compound; space group; system; method; remark; result
Mo(110) slab with a p(2×1) array of O adatoms in threefold-coordinated hollows (½ monolayer); -; C atom (bonded to H, O and 2 C) of intact adsorbed AlMe2(OiPr), at a coverage of 0.89/nm²; r²SCAN on r²SCAN+rVV10 geometries; at best metastable, as a reacted form is lower; "Q_Bader of C (ground state) 0.38 e; Q_Bader of C (final state, incl. core-hole charge) -0.65 e; adsorbate Bader electron gain in the core-hole state (overstates charge transfer) 0.36"
the aqueous cleavage of the Si-N bond of SiF3-NH2 (a cluster model of silicon nitride) by HF with H3O⁺; -; 3 further explicit waters, etchant at 1 mol/L, its parts already together, associative path; DLPNO-CCSD(T)/CBS//B3LYP-D4 plus ωB97M-V/SMD solvation; this method missed its lab check; "ΔG of the reactant complex vs. separated reactants (25 °C) 32.3 kJ mol⁻¹; ΔG‡(TS1) relative to separated reactants (Si–F formation + 2 H transfers, 25 °C) 40.7 kJ mol⁻¹; Gibbs free energy at 25 °C of adduct intermediate Int1 referenced to the infinitely separated reactants -58.9 kJ mol⁻¹; G_rel(TS2) at 25 °C (Si–O bond making, isolated reactants = 0) -54.8 kJ mol⁻¹; ΔG(IM2) relative to isolated reactants (adduct, T = 25 °C) -68.2 kJ mol⁻¹; Gibbs free energy of the third transition state (Si–N cleavage with 2 H transfers) relative to the separated reactants at 25 °C 4.4 kJ mol⁻¹"
pristine W(110); -; "reaction [S]* + HfCp2Cl2 → Cl* + [S]Hf(C5H5)2Cl* (HfCp2Cl2 = dichlorobis(cyclopentadienyl)hafnium) at a full inhibitor layer of butanethiol (bound by BuSH → C4H9* + S* + ½ H2; 2.7 per nm²), surface cell area 1.48 nm²"; optB88-vdW//r²SCAN+rVV10; "not checked against measurements; from a constrained structure, not a true saddle"; "ETS relative to the separated reactants 0.05 eV; transition-state energy relative to the adsorbed state 1.09 eV"
gas-phase dissociation WEtF5⁺ → WEtF4 + F⁺; -; -; ωB97M-V//ωB97X-D3(BJ); not checked against measurements; D(0 K) 11.90 eV
surface decomposition of SiBr2Cl2* to SiBr2Cl* + Cl* on the Si termination of TaSi2(10-12); -; -; rev-vdW-DF2; -; "breaking Si-Cl bond distance at the TS 2.26 angstrom; TS imaginary mode frequency with a frozen slab (absolute value) 86 cm⁻¹; net Bader charge of the adsorbate at the transition state -0.34 e; zero-point energy correction to the forward activation energy -0.03 eV"
H-covered GaN(0001); -; reaction GaCH3(g) + H* → GaH(CH3)* (insertion in a surface bond) at a surface Ga atom, H on three top atoms in four, 1.05 nm² cell; ωB97M-V//r²SCAN+rVV10; not checked against measurements; "forward reaction barrier from the adsorbed state 1.69 eV; ETS relative to separated reactants -0.50 eV"
silicon; -; Nb_i defect, charge +1, spin 1, about C3v symmetry, nucleus: Si with 4 Si at 2.33 to 2.46 Å and 1 Nb at 2.44 Å, 2.44 Å from the atom with the most spin; PBEsol on HSE06 geometries; sensitive to the k-mesh; integrated spin magnetization in the atom's Voronoi volume 0.039 electrons
clean Ge(001)-2×1; -; reaction Si3H8(g) → SiH(SiH3)2* + H* (dissociative adsorption) at the two atoms of one dimer (bare Ge and bare Ge), 2.56 nm² cell; transition-state theory on HSE06-D3(BJ)//r²SCAN+rVV10; r2SCAN+rVV10 missed its lab check on barriers; "common logarithm of the barrier-crossing frequency per free site, in s⁻¹, from the gas at 1 Torr and 300 °C 3.4; common logarithm of the barrier-crossing frequency per free site, in s⁻¹, from the gas at 1 Torr and 400 °C 2.9; common logarithm of the barrier-crossing frequency per free site, in s⁻¹, from the gas at 1 Torr and 500 °C 2.6; log10 of the surface reaction rate constant in s⁻¹, starting from the adsorbed state, at 300 °C 6.8; log10 of the surface reaction rate constant in s⁻¹, starting from the adsorbed state, at 400 °C 7.6; log10 of the surface reaction rate constant in s⁻¹, starting from the adsorbed state, at 500 °C 8.1"
activated complex for oxygen diffusion into the silicon-terminated (011) face of IrSi; -; axes b < a < c, the most weakly bound atom of an adsorbed layer of 5.1 O atoms/nm² (4 per cell), with the others left on the surface, between its most stable site up to 2.15 Å deep and that 2.15 to 4.3 Å deep; rev-vdW-DF2; "the layer reconstructs the surface, and other reconstructions may be lower; a whole plane shifted sideways, so it may depend on the slab's size; the saddle leads to a state with a displaced host atom; the saddle leads to a state with another adatom moved"; r(O–nearest Ir) 2.11 angstrom
SiO2 (amorphous, dried, strained exposed Si, 1.4 free OH/nm²); -; reaction AsH3 → AsH2* + H* (with the H going to the surface's O, opening one of the surface's Si-O bonds), surface cell area 1.45 nm²; rev-vdW-DF2//r²SCAN+rVV10; "r2SCAN+rVV10 missed its lab check on barriers; one patch of a glass that a learned potential made; the slab has a lower form"; "transition-state energy relative to the adsorbed state 0.99 eV; ETS relative to the separated reactants 0.64 eV"
gaseous SiF2(OSiH3); -; name: difluoro(siloxo)silicon; binary-encounter-Bethe (BEB) theory on Hartree-Fock orbitals with an ωB97M-V threshold; not checked against measurements; "total electron impact ionisation cross-section at 10 eV 0.0396 Å²; total electron impact ionisation cross-section at 12 eV 0.195 Å²; total electron impact ionisation cross-section at 15 eV 0.686 Å²; total electron impact ionisation cross-section at 20 eV 2.11 Å²; total electron impact ionisation cross-section at 30 eV 5.11 Å²; total electron impact ionisation cross-section at 50 eV 7.88 Å²"
reaction in which H2PO4⁻ helps water split the Si–N bond of the silicon nitride model fragment SiF3-N(SiH3)2 in an aqueous medium; -; 3 additional explicit water molecules, 1 M etchant, associative mechanism; ωB97M-V/SMD//B3LYP-D4; "this method missed its lab check; another path, with a much lower barrier, may be taken instead; ωB97M-V's Si-N barriers are far below those from measured etch rates"; "activation free energy at 25 °C (largest rise from the reactants or any earlier minimum, on or off the pathway) 44.6 kJ mol⁻¹; lg(k/s⁻¹) per bond from Eyring theory at 25 °C and c(etchant) = 1 mol/L 5.0"
one In dopant at a first-layer Cu lattice site of the Cu(110) slab; -; -; RPBE on rescaled rev-vdW-DF2 geometries; the same calculation in rev-vdW-DF2 missed its lab check on pure metals; "substitutional incorporation energy (In source: gaseous InH3 minus 3/2 H2, Cu sink: crystalline Cu) -2.39 eV; seg. energy (ref. like site at depth 3.7 Å, negative favors this site) -1.06 eV"
β-Si3N4; P63/m; Os on Si's site, in its lowest form at each charge; hybrid DFT (HSE06); not checked against measurements; "Ω_rel for q = -1 with EF at the valence-band maximum 7.6 Å³; trace of the relaxation volume tensor for q = -1, EF at the CBM 5.3 Å³"
amorphous MoO3 with 4.1 OH per nm² (a model of molybdenum's native oxide); -; aniline adsorbed, 1.46 nm² cell; transition-state theory on optB88-vdW//r²SCAN+rVV10; "not checked against measurements; an electron probably moves on adsorption; one patch of a glass that a learned potential made; the adsorbed molecule is an ion"; "molecular desorption activation energy from the local Arrhenius slope at 250 °C 1.02 eV; log10 of the first-order rate constant for molecular desorption in s⁻¹ at 150 °C 4.4; log10 of the first-order rate constant for molecular desorption in s⁻¹ at 250 °C 6.7; log10 of the first-order rate constant for molecular desorption in s⁻¹ at 350 °C 8.3; log10 of the first-order rate constant for molecular desorption in s⁻¹ at 450 °C 9.4"
amorphous In-Ga-Zn oxide (In:Ga:Zn = 2:2:1); -; "O atom (bonded to 3 Ga; 3.83 Å from the defect) at interstitial H (charge -1; as a hydroxyl; nearest metals Zn at 2.3 Å, Ga at 2.4 Å, Ga at 2.4 Å, In at 2.8 Å and In at 2.9 Å)"; HSE06 on r²SCAN geometries; "such values missed their lab check; a learned potential made the glass; it may ionize in a larger cell; metals trap two of the electrons, and in HSE06 such forms are almost never as stable as charge +1"; ¹⁷O quadrupolar coupling constant C_Q 4.95 MHz